Calculated properties

r2SCAN+rVV10 gives one He atom in silicon-rich hydrogenated amorphous silicon nitride (SiN:H) with 13% H (modelled as Si52N56H16) (at one cell's lowest site, centred 2.14 Å from the nearest atom of the undisturbed glass, closest contact He to H 2.16 Å) (remark: not checked against measurements; the glass is a bond-switching model) a solution energy (from the free gas, negative if bound) of 0.05 eV and a zero-point correction to the solution energy of 0.03 eV.

r2SCAN with half a core hole gives an O atom (neighbours Ga at 1.83 Å (which has 4 O), Zn at 1.96 Å (4 O), Zn at 2.00 Å (4 O)) in amorphous oxide of Ga and Zn in the atomic ratio 2:1 (pristine, quenched model 4, 1 eV broadening, energies calibrated against the measured ZnO peak) (remark: not checked against measurements; a learned potential made the glass) a peak cross-section of the O K-edge absorption (1st of 2 peaks) of 1.28 Mb and a peak cross-section of the O K-edge absorption (2nd of 2 peaks) of 1.11 Mb.